Computed values

Calculations on Sr$_2$MnCu$_3$As$_4$ [P$\bar{4}$m2] with SevenNet-0 (machine-learned potential) (remark: not the ground state) yield an incompressibility of 68 GPa. Calculations on Ag-site Pb in Ba$_2$AgZn$_4$Al$_3$ [P$\bar{4}$m2] (1 of 4 replaced) with SOGGA11 (remark: doubtful: it includes the strain energy of another functional's geometry) yield a substitution energy of -0.53 eV. With MS1, we obtain for ordered CdSe$_{0.25}$S$_{0.25}$Te$_{0.5}$ [Pm] an orientationally averaged effective hole mass (harmonic average) of 0.202 m0. Calculations on Zr$_3$O(10$\bar{1}$0) [R$\bar{3}$c] (slab thickness = 6.5 Å) with HSE06 yield a calculated band gap of 0.00 eV. Calculations on the (100) surface of CrRu2 [C2/m] (9.3 Å film) with v2-sregTM yield an electron work function of 4.50 eV. Calculations on neutral Al on the Ti site in Ti$_2$Cu$_3$Al [P6$_3$/mmc] (36-atom supercell) with LDA yield a density of states within about 0.4 eV of the Fermi energy of 0.932 states/eV per atom, a spin polarisation in the vicinity of the Fermi level of 14.69 %, a total magnetic moment per cell of 12.22 μ_B and a largest atomic spin magnetic moment of 1.010 μ_B. Measurements on Ti5Ge3 (P63/mcm) find a = 7.56, c = 5.23 Å (D8_8). Calculations on Ti$_5$Ge$_3$ [P6$_3$/mcm] with r2SCAN yield a cell length a of 7.547 Å and a c of 5.198 Å. Calculations on CaLa2Ag6 [P6/mmm] with PBEsol yield an average volume per atom of 23.2 Å³ per atom.